Simulation summary

- SiO2(101) (α-cristobalite, single SiOH: 4.9 nm⁻²), adsorbed product of the step O-Hf(NEtMe)3* + H2O → O-Hf(NEtMe)2(OH)* + HNEtMe (earlier: Hf(NEtMe)4 binds at O-H and loses NEtMe as HNEtMe), adsorption density 0.61 nm⁻²: r²SCAN on r²SCAN+rVV10 geometries (remark: the product may have lower forms) change in vacuum level on adsorption (after minus before) -0.28 eV